Computed values

chalcopyrite zinc silicon phosphide by revPBE+D3 (remark: of the electrons alone, at long wavelengths) -> refractive index 3.21, birefringence 0.0126; vs observed: refractive index = 3.06 (at 900 nm, in the basal plane, 300 K), size of the birefringence = 0.0065 (at 2066 nm, 77 K)
zincospiroffite (Zn2Te3O8) by revPBE+D3 (remark: of the electrons alone, at long wavelengths) -> refractive index 2.12, birefringence 0.288
chalcostibite CuSbS2 (Pnma) by r²SCANh (remark: of the electrons alone, at long wavelengths) -> refractive index 3.20, birefringence 0.187
rock-salt barium selenide by r²SCAN+rVV10 (remark: of the electrons alone, at long wavelengths) -> refractive index 2.20, birefringence 0.000; vs observed: refractive index = 2.268 (B1, at 589 nm)